Calculated properties

Compound, Symmetry, Case, Method, Remark, Result
monoclinic gallium oxide, -, "Hf substitutional on Ga, Wyckoff position 4i, 6-fold coordinated by O at 2.00 Å on average, Δμ_i = 0 for all elements (elemental references)", r²SCAN with HSE06 band edges, not checked against measurements, energy of defect formation with the Fermi level at the gap centre -5.11 eV; thermodynamically stable charge state at E_F = E_VBM + E_g/2 1 e
4H-silicon carbide, P63mc, "Zr substitutional on Si, substitutional 2a site bonded to 4 C, mean bond length at the site 1.88 Å, atoms exchanged with the pure elemental phases", rev-vdW-DF2 with HSE06 band edges, not checked against measurements, energy of defect formation with the Fermi level at the gap centre 2.08 eV; thermodynamically stable charge state at E_F = E_VBM + E_g/2 0.00 e
ordered Sc0.125Al0.875N, Cm, "Si substitutional on N, ordered alloy, Wyckoff position 2a, coordinated by 4 Al at an average distance of 1.94 Å, chemical potentials referenced to the elemental phases", rev-vdW-DF2 with HSE06 band edges, not checked against measurements, energy of defect formation with the Fermi level at the gap centre 7.29 eV; thermodynamically stable charge state at E_F = E_VBM + E_g/2 0.00 e
cubic strontium titanate, Pm-3m, "Mo substitutional on Ti, using elemental reference phases for the atomic chemical potentials", hybrid DFT (HSE06), a hybrid suits this metal reservoir poorly; not checked against measurements, energy of defect formation with the Fermi level at the gap centre 2.30 eV; thermodynamically stable charge state at E_F = E_VBM + E_g/2 2 e; E_form at the VBM (q = +2) -1.03 eV; E_form at the VBM (q = +1) 1.46 eV; E_form at the VBM (q = 0) 4.18 eV; E_form at the VBM (q = -1) 7.05 eV
zeta-niobium pentoxide, -, "interstitial Li, using elemental reference phases for the atomic chemical potentials", hybrid DFT (HSE06), a lower state may be missing; not checked against measurements, energy of defect formation with the Fermi level at the gap centre -3.55 eV; thermodynamically stable charge state at E_F = E_VBM + E_g/2 1 e; E_form at the VBM (q = +1) -5.63 eV; E_form at the VBM (q = 0) -1.60 eV
wurtzite CdSe, P63mc, "interstitial O, with the pure elements as reservoirs", hybrid DFT (HSE06), a lower state may be missing; not checked against measurements, energy of defect formation with the Fermi level at the gap centre 0.44 eV; thermodynamically stable charge state at E_F = E_VBM + E_g/2 0.00 e; E_form at the VBM (q = +1) 0.18 eV; E_form at the VBM (q = 0) 0.44 eV
HfZrO4, P-1, "Cr on Hf's site, an ordered alloy, with the pure elements as reservoirs", hybrid DFT (HSE06), a hybrid suits this metal reservoir poorly; not checked against measurements, energy of defect formation with the Fermi level at the gap centre 5.21 eV; thermodynamically stable charge state at E_F = E_VBM + E_g/2 -1 e; E_form at the VBM (q = +2) 5.16 eV; E_form at the VBM (q = +1) 5.55 eV; E_form at the VBM (q = 0) 6.42 eV; E_form at the VBM (q = -1) 7.94 eV
β-molybdenum disilicide, P6222, "interstitial O, using elemental reference phases for the atomic chemical potentials", rev-vdW-DF2 with HSE06 band edges, an unsure finite-size correction; a lower state may be missing; not checked against measurements, energy of defect formation with the Fermi level at the gap centre 0.63 eV; thermodynamically stable charge state at E_F = E_VBM + E_g/2 0.00 e
diamond-cubic Ge, Fd-3m, "Hf on Ge's site, with the pure elements as reservoirs", r²SCAN with HSE06 band edges, an unsure finite-size correction; not checked against measurements, energy of defect formation with the Fermi level at the gap centre 2.01 eV; thermodynamically stable charge state at E_F = E_VBM + E_g/2 0.00 e
Al7BN8, Cm, "interstitial Mg, ordered structure, atoms exchanged with the bulk elements", hybrid DFT (HSE06), a lower state may be missing; not checked against measurements, energy of defect formation with the Fermi level at the gap centre 1.86 eV; thermodynamically stable charge state at E_F = E_VBM + E_g/2 2 e; E_form at the VBM (q = +2) -3.19 eV
zinc-blende indium phosphide, F-43m, "Re substitutional on In, using elemental reference phases for the atomic chemical potentials", hybrid DFT (HSE06), a hybrid suits this metal reservoir poorly; not checked against measurements, energy of defect formation with the Fermi level at the gap centre 2.33 eV; thermodynamically stable charge state at E_F = E_VBM + E_g/2 0.00 e; E_form at the VBM (q = +2) 1.67 eV; E_form at the VBM (q = +1) 1.81 eV; E_form at the VBM (q = 0) 2.33 eV
zinc-blende boron arsenide, -, "Be substitutional on B, using elemental reference phases for the atomic chemical potentials", r²SCAN with HSE06 band edges, not checked against measurements, energy of defect formation with the Fermi level at the gap centre -0.07 eV; thermodynamically stable charge state at E_F = E_VBM + E_g/2 -1 e
arsenic triselenide (As2Se3), C2/m, "Sb substitutional on Se, Wyckoff position 4i, 3-fold coordinated by As at 2.58 Å on average, Δμ_i = 0 for all elements (elemental references)", rev-vdW-DF2 with HSE06 band edges, not checked against measurements, energy of defect formation with the Fermi level at the gap centre 0.94 eV; thermodynamically stable charge state at E_F = E_VBM + E_g/2 -1 e
monoclinic zirconia, P21/c, "interstitial Mn, using elemental reference phases for the atomic chemical potentials", hybrid DFT (HSE06), a lower state may be missing; a hybrid suits this metal reservoir poorly; not checked against measurements, energy of defect formation with the Fermi level at the gap centre 0.06 eV; thermodynamically stable charge state at E_F = E_VBM + E_g/2 2 e; E_form at the VBM (q = +4) -7.87 eV; E_form at the VBM (q = +3) -7.53 eV; E_form at the VBM (q = +2) -5.21 eV; E_form at the VBM (q = +1) -1.18 eV
tetragonal rutile tin dioxide, -, "interstitial Zn, using elemental reference phases for the atomic chemical potentials", rev-vdW-DF2 with HSE06 band edges, a lower state may be missing; not checked against measurements, energy of defect formation with the Fermi level at the gap centre -0.94 eV; thermodynamically stable charge state at E_F = E_VBM + E_g/2 2 e
diamond cubic silicon, Fd-3m, "substitutional Se, using elemental reference phases for the atomic chemical potentials", r²SCAN with HSE06 band edges, not checked against measurements, energy of defect formation with the Fermi level at the gap centre 1.22 eV; thermodynamically stable charge state at E_F = E_VBM + E_g/2 1 e
ordered Ge0.25Si0.75, P-4m2, "Ni substitutional on Ge, ordered structure, atoms exchanged with the bulk elements", r²SCAN with HSE06 band edges, not checked against measurements, energy of defect formation with the Fermi level at the gap centre 1.58 eV; thermodynamically stable charge state at E_F = E_VBM + E_g/2 0.00 e
alpha-quartz GeO2, P3121, "interstitial Zn, with the pure elements as reservoirs", rev-vdW-DF2 with HSE06 band edges, a lower state may be missing; not checked against measurements, energy of defect formation with the Fermi level at the gap centre -1.00 eV; thermodynamically stable charge state at E_F = E_VBM + E_g/2 2 e
h-boron nitride, -, "Ir substitutional on B, using elemental reference phases for the atomic chemical potentials", rev-vdW-DF2 with HSE06 band edges, not converged with the cell's size; not checked against measurements, energy of defect formation with the Fermi level at the gap centre 8.29 eV; thermodynamically stable charge state at E_F = E_VBM + E_g/2 0.00 e
rhombohedral barium titanate, R3m, "As substitutional on Ba, using elemental reference phases for the atomic chemical potentials", hybrid DFT (HSE06), not checked against measurements, energy of defect formation with the Fermi level at the gap centre 4.64 eV; thermodynamically stable charge state at E_F = E_VBM + E_g/2 1 e; E_form at the VBM (q = +3) 1.26 eV; E_form at the VBM (q = +1) 2.50 eV
cubic scandium oxide, Ia-3, "P substitutional on Sc, substitutional 8a site bonded to 6 O, mean bond length at the site 2.12 Å, atoms exchanged with the pure elemental phases", rev-vdW-DF2 with HSE06 band edges, not checked against measurements, energy of defect formation with the Fermi level at the gap centre 6.07 eV; thermodynamically stable charge state at E_F = E_VBM + E_g/2 2 e
B4 zinc oxide, -, "Cr substitutional on Zn, using elemental reference phases for the atomic chemical potentials", r²SCAN with HSE06 band edges, not checked against measurements, energy of defect formation with the Fermi level at the gap centre -1.47 eV; thermodynamically stable charge state at E_F = E_VBM + E_g/2 2 e
rhombohedral lanthanum aluminate, -, "interstitial Na, using elemental reference phases for the atomic chemical potentials", hybrid DFT (HSE06), a lower state may be missing; not checked against measurements, energy of defect formation with the Fermi level at the gap centre 4.53 eV; thermodynamically stable charge state at E_F = E_VBM + E_g/2 1 e; E_form at the VBM (q = +1) 1.82 eV
monoclinic HfO2, P21/c, "Ca on Hf's site, with the pure elements as reservoirs", hybrid DFT (HSE06), a hybrid suits this metal reservoir poorly; not checked against measurements, energy of defect formation with the Fermi level at the gap centre 3.71 eV; thermodynamically stable charge state at E_F = E_VBM + E_g/2 -2 e; E_form at the VBM (q = +2) 6.15 eV; E_form at the VBM (q = +1) 6.21 eV; E_form at the VBM (q = 0) 6.98 eV; E_form at the VBM (q = -2) 9.39 eV
rutile TiO2, P42/mnm, "Mg on Ti's site, with the pure elements as reservoirs", r²SCAN with HSE06 band edges, not checked against measurements, energy of defect formation with the Fermi level at the gap centre 3.28 eV; thermodynamically stable charge state at E_F = E_VBM + E_g/2 -2 e
ordered inverse spinel zinc orthostannate, P4122, "Ga substitutional on Zn, substitutional 4a site bonded to 6 O, mean bond length at the site 2.13 Å, atoms exchanged with the pure elemental phases", hybrid DFT (HSE06), not checked against measurements, energy of defect formation with the Fermi level at the gap centre -1.93 eV; thermodynamically stable charge state at E_F = E_VBM + E_g/2 1 e; E_form at the VBM (q = +1) -3.60 eV
ordered Ga0.125Al0.875N, Cm, "Sn substitutional on Ga, ordered structure, atoms exchanged with the bulk elements", r²SCAN with HSE06 band edges, not checked against measurements, energy of defect formation with the Fermi level at the gap centre 2.21 eV; thermodynamically stable charge state at E_F = E_VBM + E_g/2 1 e
zinc-blende gallium phosphide, -, "Na substitutional on Ga, using elemental reference phases for the atomic chemical potentials", r²SCAN with HSE06 band edges, not checked against measurements, energy of defect formation with the Fermi level at the gap centre 2.46 eV; thermodynamically stable charge state at E_F = E_VBM + E_g/2 -2 e
zinc-blende Ge0.5Si0.5, -, "Zn substitutional on Si, using elemental reference phases for the atomic chemical potentials", hybrid DFT (HSE06), not checked against measurements, energy of defect formation with the Fermi level at the gap centre 1.31 eV; thermodynamically stable charge state at E_F = E_VBM + E_g/2 -1 e; E_form at the VBM (q = 0) 1.55 eV; E_form at the VBM (q = -1) 1.86 eV; E_form at the VBM (q = -2) 2.45 eV
cubic indium oxide, -, "interstitial As, using elemental reference phases for the atomic chemical potentials", hybrid DFT (HSE06), a lower state may be missing; not checked against measurements, energy of defect formation with the Fermi level at the gap centre 0.59 eV; thermodynamically stable charge state at E_F = E_VBM + E_g/2 3 e; E_form at the VBM (q = +3) -3.32 eV
2H-MoS2, P63/mmc, "Cu on Mo's site, with the pure elements as reservoirs", r²SCAN+rVV10 with HSE06 band edges, not checked against measurements, energy of defect formation with the Fermi level at the gap centre 5.78 eV; thermodynamically stable charge state at E_F = E_VBM + E_g/2 -1 e
rock-salt magnesium oxide, -, "S substitutional on O, using elemental reference phases for the atomic chemical potentials", rev-vdW-DF2 with HSE06 band edges, not checked against measurements, energy of defect formation with the Fermi level at the gap centre 5.59 eV; thermodynamically stable charge state at E_F = E_VBM + E_g/2 0.00 e